Calculated properties

r2SCAN+rVV10 predicts that a Pbcn ZrO₂ (011) slab in vacuum (7 cation layers) (5.0 x 5.6 x 5.2 Å reference cell for hkl, uncovered surfaces) (remark: not checked against measurements; the Pbcn crystal isn't quite a minimum; the film left that phase as it relaxed, and what it became depends on the search) has an average bond length of 2-fold coordinated surface O of 2.01 angstrom, a mean Bader charge of 2-coordinate oxygen at the surface of -1.27 e, an average bond length of 3-fold coordinated surface O of 2.09 angstrom and a mean Bader charge of 3-coordinate oxygen at the surface of -1.31 e. r2SCAN+rVV10 predicts that a Pca2_1 Hf₀.₅Zr₀.₅O₂ (101) slab in vacuum (8 cation layers) (P ∥ c, alternating Hf/Zr planes, 2 × (OH⁻ on the P+ face, H⁺ on the P− face) adsorbed per 37 Å²) (remark: not checked against measurements; it may have no barrier to the lower form; only metastable) has a mean cation–O bond length for 2-coordinate O on the negatively polarized surface of 2.05 angstrom, an average Bader charge of O bonded to 2 cations at the negative polar face of -1.30 e, a mean cation–O bond length for 3-coordinate O on the negatively polarized surface of 2.13 angstrom, an average Bader charge of O bonded to 3 cations at the negative polar face of -1.31 e, an average M–(μ_2-OH) bond length at the P− surface of 2.24 angstrom and an average Bader charge of OH coordinated to 2 cations on the negatively polarized surface of -0.72 e.